At the RPBE on r2SCAN geometries level, Y on Ti's site in amorphous Ti42C17N41 (mean over sites) (remark: not checked against measurements; a learned potential made the glass; some hops differ from the host atom's; some hops end in hardly any well; sites were chosen for an easy hop of the host's atom) shows a ΔQ relative to Ti self-diffusion (ΔEm − Eb, vacancy mechanism, Eb > 0 for attraction) of -1.59 eV. At the PBEsol on r2SCAN geometries level, substitutional Rh on the Ti site in amorphous Ru₅₀Ti₅₀ (averaged over the different sites) (remark: the same calculation in r2SCAN missed its lab check; a learned potential made the glass; only 1 site gave a value; sites were chosen for an easy hop of the host's atom) shows a ΔQ relative to Ti self-diffusion (ΔEm − Eb, vacancy mechanism, Eb > 0 for attraction) of 0.13 eV. According to RPBE on r2SCAN geometries, substitutional Sn on the Ti site in amorphous Ti₄₂C₁₇N₄₁ (averaged over the different sites) (remark: not checked against measurements; a learned potential made the glass; some hops differ from the host atom's; some hops end in hardly any well; sites were chosen for an easy hop of the host's atom) has a ΔQ relative to Ti self-diffusion (ΔEm − Eb, vacancy mechanism, Eb > 0 for attraction) of -1.36 eV. At the RPBE on r2SCAN geometries level, Pd on Ti's site in amorphous Ti42C17N41 (mean over sites) (remark: not checked against measurements; a learned potential made the glass; some hops end in hardly any well; some hops differ from the host atom's; sites were chosen for an easy hop of the host's atom) shows a ΔQ relative to Ti self-diffusion (ΔEm − Eb, vacancy mechanism, Eb > 0 for attraction) of -0.90 eV.